Calculated properties

CH3CCHC(CH3)O* + O* -> CH3CCHC(CH2)O* + OH* on Mo (110) was studied in r²SCAN+rVV10//rev-vdW-DF2 (remark: the same calculation in rev-vdW-DF2 missed its lab check), where its activation barrier from the separately adsorbed reactants equals 1.42 eV.